HSE run on Y2MnS4 [Fd-3m], uniaxial strain ∥ [001]: +2% finished: computed energy band gap = 1.94 eV
vdW-DF-cx run on Ni2Cu3Au3 [P2/m], in the unit cell of Pt2Cu3Au3 finished: net magnetic moment μ = 0.07 μB/atom
BLYP run on MgSr [Pm-3m] finished: second-order elastic constant C44 = 15.72 GPa, longitudinal sound speed in the polycrystalline material = 3.839 km s⁻¹, polycrystalline transverse sound velocity = 2.267 km s⁻¹, Debye temperature from elastic constants = 222.5 K
SCAN run on KHTeO3 [P-1] (remark: doubtful: it includes the strain energy of another functional's geometry) finished: ΔH_f = -1.43 eV atom⁻¹
r²SCAN run on TaV3Au8 [Immm] finished: net magnetic moment μ = 0.47 μB/atom
PET-MAD-S 1.6 (machine-learned potential) run on ordered Sb2S0.5Se2.5 [C2/m] finished: cell volume per atom = 28.8 Å^3/atom
MS0 run on Cs4Ag2PBi [Amm2] finished: ΔH_f = -0.37 eV atom⁻¹
DFT-LDA run on Fe4Co3Ni [Pmmm] finished: net magnetic moment μ = 2.04 μB/atom
PET-OMat-S (machine-learned potential) run on Hf3PdCoNiAl3 [P-6] (remark: without LO-TO splitting) finished: ω_max(Γ) = 319 cm-1
SOGGA run on VAg5 [P2/m], external pressure of 6 GPa finished: mean density of states in a window of roughly ±0.4 eV centred on E_F = 0.630 states/eV per atom, largest local spin magnetic moment μ_spin = 2.485 μB
GGA-PBEsol run on gamma-germanium nitride, -2.4% biaxial strain parallel to (110) finished: cell volume per atom = 9.6 Å^3/atom
GGA-PBEsol run on AcAgSeO6 [P312] finished: ΔH_f = -1.31 eV atom⁻¹